KTaW6Si6N18 in C2/m / r2SCAN meta-GGA / shear modulus G: 73 GPa / tensile modulus: 186 GPa
LiBaMgAlGeN4 in I-4 / r2SCAN meta-GGA / shear modulus G: 72 GPa / tensile modulus: 178 GPa
barium strontium technetium oxide BaSrTcO5 in Pnma / r2SCAN meta-GGA / shear modulus G: 45 GPa / tensile modulus: 116 GPa
copper beryllium aluminum sulfide CuBe2AlS4 in Pmn2_1 / r2SCAN meta-GGA / shear modulus G: 51 GPa / tensile modulus: 129 GPa
strontium tin arsenide SrSn5As4 in P2/m / r2SCAN meta-GGA / shear modulus G: 31 GPa / tensile modulus: 76 GPa
KAl6O2N5 in P-4m2 / r2SCAN+rVV10 / shear modulus G: 78 GPa / tensile modulus: 199 GPa
Os3Si4P3 in Im-3m / r2SCAN meta-GGA / shear modulus G: 137 GPa / tensile modulus: 338 GPa
LiAgInAlO4 in P21/m / r2SCAN meta-GGA / shear modulus G: 48 GPa / tensile modulus: 128 GPa
cesium lanthanum neodymium selenide Cs2LaNdSe4 in P2/m / r2SCAN+rVV10 / shear modulus G: 21 GPa / tensile modulus: 53 GPa
Ti7C6N in R-3 / r2SCAN meta-GGA / shear modulus G: 208 GPa / tensile modulus: 495 GPa
UCr4C4 in I4/m / r2SCAN meta-GGA / shear modulus G: 118 GPa / tensile modulus: 293 GPa
strontium zirconium oxide Sr3ZrO5 in P4/mbm / r2SCAN+rVV10 / shear modulus G: 62 GPa / tensile modulus: 158 GPa
scandium hafnium tin nitride Sc2Hf8Sn2N9 in P4/mmm / r2SCAN meta-GGA / shear modulus G: 104 GPa / tensile modulus: 263 GPa
CaPbGeO4 in Pnma / GGA-PBEsol / shear modulus G: 29 GPa / tensile modulus: 76 GPa
aluminum rhodium oxide Al3RhO6 in R3 / r2SCAN meta-GGA / shear modulus G: 138 GPa / tensile modulus: 349 GPa
potassium arsenide K2As3 in Fddd / r2SCAN meta-GGA / shear modulus G: 9 GPa / tensile modulus: 22 GPa